compound & system & theory & remark & binding energy Eb of the zirconium 3d5/2 level with respect to the vacuum level of the surface without adsorbates (calibrated to one measured line) [eV] \\
\hline
clean m-ZrO₂(-111) & surface Zr atom (bonded to 6 O, and to C of the adsorbate; 0.9 Å below the adsorbate-free surface's top heavy atom) beside intact adsorbed GaEt3, 0.75 nm⁻² coverage & r2SCAN ΔSCF on r2SCAN+rVV10 geometries & its lab check passed, but had no case like this; its calibration, in a metal, may not carry over; less sure for a transition metal in a compound & 186.75 \\
hydroxylated α-cristobalite SiO₂(101) (single silanols, 4.9 OH/nm²) & Zr atom (in a molecule with no bond to the surface; bonded to 4 N) of intact adsorbed Zr(NMe2)4, 0.61 nm⁻² coverage & r2SCAN ΔSCF on r2SCAN+rVV10 geometries & its lab check passed, but had no case like this; its calibration, in a metal, may not carry over; at best metastable, as a reacted form is lower; less sure for a transition metal in a compound & 186.02 \\